First-principles data

r2SCAN on rescaled PBEsol geometries gives a freestanding 3.02 nm thick membrane with (111) surface orientation, made of AlCo (Pm-3m, cubic) (37 atomic planes, both outermost planes Al, [10-1] transport at 300 K) (remark: not checked against measurements) a Sharvin conductance per unit width with E_F shifted by -0.2 eV of 15.4 G₀/nm, a Sharvin conductance per unit width with E_F shifted by -0.1 eV of 16.2 G₀/nm, a Sharvin conductance per unit width with E_F shifted by +0.1 eV of 15.3 G₀/nm and a Sharvin conductance per unit width with E_F shifted by +0.2 eV of 16.8 G₀/nm. a mean-field microkinetic model on optB88-vdW//rev-vdW-DF2 (worse than guessing on published processes) predicts that thermal ALD of CoSi on Co/Si-terminated CoSi(100) from Co(tmeda)Cl2, then Si2Cl6, then H2 (doses: 10 Pa for 2 s then 100 Pa for 10 s then 100 Pa for 10 s, with 5 s purges, tmeda: tetramethylethylenediamine) (remark: this model missed its lab check; growth from the precursor alone may be false; the precursor already loosens a ligand as it lands; the model has no sink for the precursor's carbon, so any that stays limits growth; some by-products' volatility is assumed; self-limited growth, off the film's composition) has a net Co GPC at 200 °C of 3.4 atoms/nm² and a net Si GPC at 200 °C of 2.0 atoms/nm². LAK predicts that Rh3Y (P63/mmc, hexagonal) (r2SCAN-optimized geometry) has an average Fermi velocity of 4.04 ×10⁵ m/s. transition-state theory with Eckart tunneling on PW6B95-D3(BJ)//ωB97X-D3(BJ) predicts that the gas-phase protolysis Ir(MeCp)(cod) + CH3OH → Ir(CH3O)(cod) + MeCpH (MeCpH: 1-methylcyclopentadiene, cod: 1,5-cyclooctadiene) (remark: the same calculation in ωB97M-V missed its lab check on rates; part of the path wasn't followed, so the barrier may be higher) has a log₁₀ of the second-order rate constant (cm³ molecule⁻¹ s⁻¹) in the infinite-pressure limit at 100 °C of -34.0, a log₁₀ of the second-order rate constant (cm³ molecule⁻¹ s⁻¹) in the infinite-pressure limit at 200 °C of -28.5, a log₁₀ of the second-order rate constant (cm³ molecule⁻¹ s⁻¹) in the infinite-pressure limit at 300 °C of -25.6 and a log₁₀ of the second-order rate constant (cm³ molecule⁻¹ s⁻¹) in the infinite-pressure limit at 400 °C of -23.9. HSE06 gives a Vac_Ga center in zinc-blende GaP (F-43m, cubic) (charge 0, spin 3/2, about Td symmetry, nucleus: P with 4 Ga at 2.36 to 2.38 Å, 3.9 Å from the atom with the most spin, mean of 12 alike) (remark: the isotropic part lacks core polarization) an A_iso(³¹P) of 11.2 MHz and a ³¹P anisotropic hyperfine coupling constant b (A∥ = a + 2b) of 5.30 MHz. r2SCAN ΔSCF predicts that an O atom (neighbours Ga at 1.83 Å (which has 4 O), Ga at 1.88 Å (4 O), Ga at 2.14 Å (5 O)) in amorphous oxide of In and Ga in the atomic ratio 1:5 (pristine, quenched model 2) (remark: not checked against measurements; a learned potential made the glass) has a core-electron binding energy shift ΔCEBE of O 1s from the O mean in the defect-free film of 0.12 eV. rev-vdW-DF2 predicts that solid Hf(C5Me5)(CH6B)3 (CH6B has SMILES [BH3-]C) (molecular crystal, space group P43, 4 formula units per primitive cell, hypothetical packing copied from the Zr analogue) has a mean Hf-C bond length of 2.500 Å, a mean Hf-B bond length of 2.347 Å, a smallest intermolecular B–H separation of 2.80 Å, a shortest intermolecular d(H···H) of 2.12 Å and a smallest intermolecular C–H separation of 2.89 Å. ωB97M-V/SMD//B3LYP-D4 predicts that the breaking of the silicon-silicon bond in SiHF2-SiH3 (a molecular model of silicon) by the F⁻ ion in water (3 additional explicit water molecules, 1 M etchant, associative mechanism) (remark: this method missed its lab check; the change with temperature is unreliable) has an effective activation Gibbs energy at 80 °C (maximum rise above the lowest preceding minimum, reactants included) of 66.8 kJ mol⁻¹ and a log₁₀(k_TST/s⁻¹) per bond (80 °C, [etchant] = 1 M) of 3.0. harmonic transition-state theory on RPBE//rev-vdW-DF2 predicts that the surface reaction Al(CH3)3(ads) + MoO2Br2(ads) → Al(CH3)3Br(ads) + MoO2Br(ads) on Mo(111) (remark: close to its periodic image, so may depend on the cell's size; a much lower path may exist; only an estimate, as no saddle converged; further bonds break past the saddle) has a log10 of the forward reaction rate per site in s⁻¹ at unit coverages and 200 °C of -15.6, a log10 of the forward reaction rate per site in s⁻¹ at unit coverages and 300 °C of -10.7, a log10 of the forward reaction rate per site in s⁻¹ at unit coverages and 400 °C of -7.1 and a log10(k_rev/s⁻¹) at 300 °C, per site at unit coverages of -2.7. B3LYP-D4/C-PCM gives the first transition state in the aqueous cleavage of the Si-O bond of Si(OH)2-O in the ring Si(OH)2O(SiH2O)4 (a cluster model of SiO2) by HF with H3O⁺ (3 further explicit waters, etchant at 1 mol/L, its parts already together, associative path; at this point: Si-F forms and H transfer) an interatomic distance r(Si-O) for the bond to the departing group of 1.673 Å, an absolute value of the imaginary frequency of 215 cm^-1, an internuclear distance of the nascent Si–F bond of 2.197 Å and an entering group–reaction centre–leaving group angle of 177 °. rev-vdW-DF2 gives a hexagonal MoSi2(10-11) slab with a layer of C adatoms on its Si-terminated surface (1.07 nm² of surface per periodic cell) (remark: the surface itself rearranges) a Φ(θ = 10.3 nm⁻²) of 4.50 eV, a mean net charge per adsorbate from Bader analysis, coverage 10.3 per nm² of -2.20 e, a Φ(θ = 11.2 nm⁻²) of 4.50 eV and a mean net charge per adsorbate from Bader analysis, coverage 11.2 per nm² of -2.23 e. ωB97M-V//ωB97X-D3(BJ) gives gaseous Zn(SiH3)2 (name: bis(silyl)zinc) an energy of the relaxed cation relative to the cation at the neutral geometry of -0.53 eV.